| Crystal | Symmetry | Theory | Computed band gap Eg [eV] |
|---|---|---|---|
| Ta3NbAs4Se4 | Pm, monoclinic | HSE06 | 0.00 |